Q: What does HSE give for EuSbO2Cl in Cmcm, No. 63?
A: The computed VBM–CBM gap is 2.4 eV.

Q: What does r2SCAN+rVV10 shifted to the HSE06 gap give for P4N4F8 in P21/c, No. 14?
A: The refractive index at 589 nm in a direction 25° from the a axis is 1.49, the index of refraction for b-polarized light (589 nm) is 1.54 and the 589 nm refractive index for polarization 44° off the c-axis is 1.58.
As measured, it has a refractive index of 1.463 (monoclinic, single crystal, greatest principal value).

Q: What does r²SCAN give for intermetallic LaYCu2Ga2 in P-3m1, No. 164?
A: The bulk modulus B is 80 GPa.

Q: What does r²SCAN give for ordered V3Sn0.5Si0.5 in Pm-3, No. 200?
A: The real part of the relative permittivity at 633 nm is -3.2 and the ε2 at 633 nm is 29.

Q: What does r²SCAN give for CaPd4Sb2 in P42/mnm?
A: The imaginary part of the dielectric constant due to interband transitions at 0.5 eV is 79, the imaginary part of the dielectric constant due to interband transitions at 0.75 eV is 75, the imaginary part of the dielectric constant due to interband transitions at 1 eV is 47, the imaginary part of the dielectric constant due to interband transitions at 1.25 eV is 26, the imaginary part of the dielectric constant due to interband transitions at 1.5 eV is 18 and the imaginary part of the dielectric constant due to interband transitions at 2 eV is 13.

Q: What does r²SCAN give for intermetallic Ba3Sr3InGa2 in P-62m, No. 189?
A: The occupation n_5p per Ba atom is 6.0, the occupied Ba 5p band centre relative to EF is -14.22 eV, the occupation n_5s per In atom is 1.6, the occupied In 5s band centre relative to EF is -4.94 eV, the occupation n_5p per In atom is 3.7 and the occupied In 5p band centre relative to EF is -0.79 eV.

Task: estimate the r²SCAN result for intermetallic NiRhPtZn in I-4m2, No. 119.
Answer: bulk modulus B 213 GPa

Task: estimate the r²SCAN result for Ca2AgBiS4 in Fmm2.
Answer: energy above hull (E_hull) 13 meV/atom, E_coh per atom 4.02 eV atom⁻¹, ρ 4.73 g cm⁻³ and SOC-corrected formation energy -1.338 eV atom⁻¹

Q: What does r²SCAN give for KGdP4O12 in C2/c, No. 15?
A: The μ0M is 0.34 T.

Q: What does r²SCAN give for Ba3Zn2In2Ge4 in P-3m1?
A: The fraction of incident sunlight absorbed by an opaque specimen is 53 %, the luminous transmittance of a 10 nm thick film is 28 %, the bandwidth of hyperbolic dispersion is 0.00 eV and the average interband ε₂ between 800 and 2500 nm is 13.

Task: estimate the r2SCAN+rVV10 result for the gold iridium telluride AuIrTe4 in P2/m, No. 10.
Answer: DOS at the Fermi level 0.14 per eV per atom

Task: estimate the r²SCAN result for intermetallic TiNi4Pt in P6/mmm, No. 191.
Answer: abs(CQ) for Ni 7.10 MHz and highest zero-field quadrupole resonance frequency of the Ni nuclei 3.55 MHz